orthorhombic Cs4Pd2Te3Se (Cmc2_1) (Cm-type order, 50% pairs of dissimilar atoms) was studied in optB88-vdW, where its hole mass (harmonic mean over directions) equals 1.796 m_e.
Within PBEsol, monoclinic Bi3SbS3 (P2_1/m) (-2% equibiaxial strain in (100)) (remark: doubtful: the gap is so narrow that the bands may be inverted) is found to have a hole mass (harmonic mean over directions) of 0.299 m_e.